Simulation summary

r²SCAN predicts that orthorhombic Zr3PtAl3 in Cmcm, No. 63 has an atomic volume of 19 Å³/atom.
r²SCAN predicts that tetragonal Pt3Zn2 in P4/mmm, No. 123 has a CIELAB lightness L* of 82, a CIELAB a* of 0.00, a CIELAB yellow-blue coordinate b* of 5 and a chroma (C*_ab) of 5.
r2SCAN+rVV10 gives CaYAuTe2Se in Cmcm a bulk/shear modulus ratio of 2.41, a longitudinal sound velocity v_L of 3.44 km s⁻¹, a shear wave velocity of 1.78 km s⁻¹, a mean acoustic wave velocity of 1.99 km s⁻¹, a Debye characteristic temperature of 198 K and a minimal lattice thermal conductivity (k_min) of 0.43 W/m·K.
r²SCAN gives tetragonal Ba2ScPd4Sb3 in P-4m2, No. 115 an unscreened Drude plasma energy of 3.10 eV, a lowest bare plasma energy over all polarisations of 2.32 eV, a lowest plasmon excitation energy of 12.26 eV, a −ε_1/ε_2 at 633 nm of 0.01, an absorptance averaged over the solar spectrum in the opaque limit of 51 % and a T_lum (film thickness 10 nm) of 40 %.
r2SCAN+rVV10 gives monoclinic BaCuSnAs2 in C2/m, No. 12 an optical reflectivity R at 450 nm of 42 %, an optical reflectivity R at 550 nm of 43 %, an optical reflectivity R at 633 nm of 40 % and an optical reflectivity R at 650 nm of 39 %.
r2SCAN+SOC predicts that alumohydrocalcite (CaAl2(CO3)2(OH)4·4H2O) has a SOC-induced valence-band spin splitting of 0.00 meV, a VB spin-splitting coefficient α of 0.00 eV Å, a spin-orbit-induced spin splitting in the conduction band of 0.00 meV and a conduction-band spin-splitting constant α of 0.00 eV Å.
r²SCAN gives Zr2FeNiSb2 in R3m a ΔE_f of -0.7 eV/atom.
HSE06 gives monoclinic InIBr4 in C2/c, No. 15 a computed minimum direct band gap of 3.15 eV, a computed electronic band gap E_g with SOC included of 2.83 eV and a computed minimum direct band gap with spin-orbit coupling of 3.01 eV.
r²SCAN gives trigonal CaLaPt2Si2 in P-3m1, No. 164 a D(E_F) of 0.78 per eV per atom.
r²SCAN predicts that tetragonal Zr2TiZn5 in I4/mmm, No. 139 has an average atomic basin volume of zirconium from Bader analysis of 16.6 Å3, an average atomic basin volume of titanium from Bader analysis of 11.7 Å3 and an average atomic basin volume of zinc from Bader analysis of 17.1 Å3.
r²SCAN predicts that cubic LaPd7 in Fm-3m, No. 225 has a compression modulus of 146 GPa.
r²SCAN gives SrMg4ZnIn2 in R-3m a compression modulus of 35 GPa.
r2SCAN+rVV10 predicts that monoclinic Pu2NI3 in C2/m, No. 12 has an electron effective mass along b of 4.5 m_0, a CB effective mass m_e* at 5° from the a* direction of 33 m_0 and a conduction-band effective mass at 5° from the c axis of 49 m_0.
r2SCAN+U+rVV10 gives monoclinic SrIn2TiF8 in P2/m, No. 10 a CB effective mass m_e* at 20° from the a* direction of 2.1 m_0, a conduction-band effective mass at 20° from the c axis of 4.8 m_0 and an electron effective mass along b of 5.8 m_0.
r2SCAN+rVV10 predicts that K2PrCl5 in Pnma has an elastic modulus c11 of 32.9 GPa, an elastic modulus c12 of 17.4 GPa, an elastic modulus c13 of 10.9 GPa, an elastic modulus c22 of 52.5 GPa, an elastic modulus c23 of 20.5 GPa and an elastic modulus c33 of 39.6 GPa.
r2SCAN+rVV10 predicts that rhombohedral Sm2SiAt2 in R-3m, No. 166 has a ΔE_f of -1.2 eV/atom.
r²SCAN predicts that orthorhombic SmCoGa2 in Cmmm, No. 65 has an average cobalt spin moment with its induced spin polarisation included of 1.07 Bohr magnetons.
HSE06 predicts that monoclinic Ba2BiAmO6 in C2/m, No. 12 has a computed minimum direct band gap of 1.59 eV.
r²SCAN predicts that hexagonal La2O2Te in P6_3/mmc, No. 194 has an unsigned quadrupole coupling constant (QCC) of O of 1.01 MHz, a frequency of the uppermost O NQR line of 0.304 MHz, an electric field gradient (EFG) V_zz at tellurium nuclei of 11.5 ×10²¹ V/m² and an EFG asymmetry (Te) of 0.00.
r2SCAN+rVV10 gives InSbTe3 in P21/m an optical reflectivity R at 450 nm of 57 %, an optical reflectivity R at 550 nm of 51 %, an optical reflectivity R at 633 nm of 49 % and an optical reflectivity R at 650 nm of 49 %.
r²SCAN gives CaIrAs in I41md an electric field gradient (EFG) V_zz at calcium nuclei of 1.42 ×10²¹ V/m², an EFG asymmetry (Ca) of 0.82, an unsigned quadrupole coupling constant (QCC) of Ca of 1.40 MHz, a frequency of the uppermost Ca NQR line of 0.278 MHz, an electric field gradient (EFG) V_zz at arsenic nuclei of 5.93 ×10²¹ V/m² and an EFG asymmetry (As) of 0.69.
r2SCAN+U gives trigonal SrCaCoF6 in P-31c, No. 163 an elastic modulus c11 of 106 GPa, an elastic modulus c12 of 59.9 GPa, an elastic modulus c13 of 54.8 GPa, an elastic modulus c33 of 63.8 GPa, an elastic modulus c44 of 37.8 GPa and an elastic modulus c15 of 7.7 GPa.
r²SCAN gives tetragonal Zr4NiZn in I422, No. 97 an optical reflectivity R at 450 nm of 55 %, an optical reflectivity R at 550 nm of 56 %, an optical reflectivity R at 633 nm of 61 % and an optical reflectivity R at 650 nm of 63 %.
r²SCAN predicts that Ni6AlAs in P4/mmm has an optical reflectivity R at 450 nm of 58 %, an optical reflectivity R at 550 nm of 66 %, an optical reflectivity R at 633 nm of 68 % and an optical reflectivity R at 650 nm of 68 %.